r2SCAN-D4//ωB97X-D3(BJ) predicts that the gas-phase abstraction Ir(acac)(cod) + CH3 → Ir(cyclo[CH2CH2CHCHCH2CHCHCH])(acac) + CH4 (acac: acetylacetonate, cod: 1,5-cyclooctadiene) (remark: the same calculation in ωB97M-V missed its lab check on transition metals' reaction enthalpies) has a reaction enthalpy ΔHr (298 K) of -60.6 kJ mol⁻¹.
PW6B95-D3(BJ)//ωB97X-D3(BJ) gives the gas-phase protolysis Rh(acac)(cod) + HN(CH3)2 → Rh(N(CH3)2)(cod) + Hacac (Hacac: acetylacetone (enol), acac: acetylacetonate, cod: 1,5-cyclooctadiene) (remark: the same calculation in ωB97M-V missed its lab check on transition metals' reaction enthalpies) a reaction enthalpy ΔHr (298 K) of 153.2 kJ mol⁻¹.
ωB97M-V//ωB97X-D3(BJ) predicts that the gas-phase reaction Hf(N(CH3)2)3Cp + cyclo[CH2SiH2CH2SiH2] → Hf(CH2SiH2CH2SiH2(cyclo[CHCHCHCHCH]))(N(CH3)2)3 (second reactant: a molecular model of a carbosilane ring of two Si; surface modeled: a low-k organosilicate) (remark: not checked against measurements) has a reaction enthalpy ΔHr (298 K) of 45.3 kJ mol⁻¹, a ΔGr at 1 bar and 100 °C of 107.6 kJ mol⁻¹, a ΔGr at 1 bar and 200 °C of 125.7 kJ mol⁻¹, a ΔGr at 1 bar and 300 °C of 143.9 kJ mol⁻¹ and a ΔGr at 1 bar and 400 °C of 162.1 kJ mol⁻¹.
r2SCAN-D4//ωB97X-D3(BJ) predicts that the gas-phase protolysis MnCp2 + CH3SH → Mn(CH3S)Cp + CpH (remark: the same calculation in ωB97M-V missed its lab check on transition metals' reaction enthalpies; a ground state's spin is unsure) has a reaction enthalpy ΔHr (298 K) of 15.8 kJ mol⁻¹.
PBE0-D3(BJ)//ωB97X-D3(BJ) gives the ligand-exchange pathway from RhF6 + TiCl4 to RhClF5 + TiCl3F in the gas phase (remark: not checked against measurements) a reaction enthalpy ΔHr (298 K) of -59.2 kJ mol⁻¹.
r2SCAN-D4//ωB97X-D3(BJ) gives the gas-phase ligand exchange Rh(EtCp)(chd) + Al(CH3)3 → Rh(CH3)(chd) + Al(EtCp)(CH3)2 (chd: 1,3-cyclohexadiene) (remark: not checked against measurements) a reaction enthalpy ΔHr (298 K) of 181.3 kJ mol⁻¹.
CCSD(T)//ωB97X-D3(BJ) gives Al(CH3)2(OH) + H2O → Al(CH3)(OH)2 + CH4 (gas-phase protonolysis) a reaction enthalpy ΔHr (298 K) of -142.7 kJ mol⁻¹.
PBE0-D3(BJ)//ωB97X-D3(BJ) predicts that the gas-phase ligand exchange SiH3N(CH3)2 + SiCl(CH3)3 → SiH2ClN(CH3)2 + SiH(CH3)3 (remark: not checked against measurements) has a reaction enthalpy ΔHr (298 K) of 0.8 kJ mol⁻¹.